First-principles data

crystal, space group, system, theory, remark, result
Fe7Co8Sb, Pm-3m, "double counting: fixed, bands: r2scan, kelvin: 600", "r2SCAN+DMFT at 600 K with a fixed double counting, paramagnetic", -, paramagnet's gap by DMFT 0.0 eV; paramagnet's largest lasting local moment along one axis by DMFT 2.49 μB; largest instantaneous local moment along one axis by DMFT 2.72 μB
Fe2TaSi, Fm-3m, "double counting: fixed, bands: pbesol, kelvin: 600", "PBEsol+DMFT at 600 K with a fixed double counting, paramagnetic", -, "paramagnet's gap by DMFT 0.0 eV; mass enhancement by DMFT 2.10; electronic heat capacity coefficient γ by DMFT, per formula unit 25.0 mJ/(mol K²); paramagnet's largest lasting local moment along one axis by DMFT 0.60 μB; largest instantaneous local moment along one axis by DMFT 1.72 μB"
LuNi4Sn2, I4/mcm, -, "r2SCAN+DMFT at 600 K with a fixed double counting, paramagnetic", -, "paramagnet's gap by DMFT 0.0 eV; mass enhancement by DMFT 1.24; electronic heat capacity coefficient γ by DMFT, per formula unit 11.0 mJ/(mol K²); largest instantaneous local moment along one axis by DMFT 0.95 μB; paramagnet's largest lasting local moment along one axis by DMFT 0.06 μB"
Li2Ti3VN6, C2/m, "double counting: following, bands: pbesol, kelvin: 600", "PBEsol+DMFT at 600 K, paramagnetic", -, "paramagnet's gap by DMFT 0.0 eV; mass enhancement by DMFT 1.19; electronic heat capacity coefficient γ by DMFT, per formula unit 8.0 mJ/(mol K²); paramagnet's largest lasting local moment along one axis by DMFT 0.24 μB; largest instantaneous local moment along one axis by DMFT 1.62 μB"
Nb4Mn6BeZn, P-3m1, "double counting: fixed, bands: pbesol, kelvin: 600", "PBEsol+DMFT at 600 K with a fixed double counting, paramagnetic", -, "paramagnet's gap by DMFT 0.0 eV; mass enhancement by DMFT 2.22; electronic heat capacity coefficient γ by DMFT, per formula unit 93.2 mJ/(mol K²); paramagnet's largest lasting local moment along one axis by DMFT 1.09 μB; largest instantaneous local moment along one axis by DMFT 2.34 μB"
FePd6Au, P4/mmm, -, "r2SCAN+DMFT at 600 K with a fixed double counting, paramagnetic", -, paramagnet's gap by DMFT 0.0 eV; largest instantaneous local moment along one axis by DMFT 3.30 μB; paramagnet's largest lasting local moment along one axis by DMFT 3.20 μB
AcFe5P3, Cmcm, "double counting: fixed, bands: r2scan, kelvin: 600", "r2SCAN+DMFT at 600 K with a fixed double counting, paramagnetic", -, paramagnet's gap by DMFT 0.0 eV; paramagnet's largest lasting local moment along one axis by DMFT 1.02 μB; largest instantaneous local moment along one axis by DMFT 1.98 μB
MAX-phase Cr2GaN, -, "double counting: following, bands: pbesol, kelvin: 600", "PBEsol+DMFT at 600 K, paramagnetic", -, paramagnet's gap by DMFT 0.0 eV; lasting local moment by DMFT 2.10 μB; instantaneous local moment by DMFT 2.76 μB
CoPdGe, Cmcm, "double counting: fixed, bands: r2scan, kelvin: 600", "r2SCAN+DMFT at 600 K with a fixed double counting, paramagnetic", -, paramagnet's gap by DMFT 0.0 eV; paramagnet's largest lasting local moment along one axis by DMFT 0.64 μB; largest instantaneous local moment along one axis by DMFT 1.49 μB
"iron(II,III) oxide (Fe3O4)", Imma, "u: 10.0, double counting: following, bands: pbesol, kelvin: 600", "PBEsol+DMFT at 600 K with U = 10 eV, paramagnetic", probably too wide, paramagnet's gap by DMFT 5.1 eV
ScHf2TiFe4Sn4, Pm, "j: 0.7, double counting: fixed, bands: r2scan, kelvin: 600", "r2SCAN+DMFT at 600 K with J = 0.7 eV and a fixed double counting, paramagnetic", -, paramagnet's gap by DMFT 0.0 eV; paramagnet's largest lasting local moment along one axis by DMFT 0.97 μB; largest instantaneous local moment along one axis by DMFT 1.96 μB
Sr2La2Fe8Ge3Si5, P4mm, "double counting: fixed, bands: pbesol, kelvin: 600", "PBEsol+DMFT at 600 K with a fixed double counting, paramagnetic", -, "paramagnet's gap by DMFT 0.0 eV; mass enhancement by DMFT 2.61; electronic heat capacity coefficient γ by DMFT, per formula unit 199.5 mJ/(mol K²); paramagnet's largest lasting local moment along one axis by DMFT 1.33 μB; largest instantaneous local moment along one axis by DMFT 2.14 μB"